First-principles data

According to LDA, B2NSb (R3m, No. 160) has a cell volume per atom of 11.6 Å3/atom.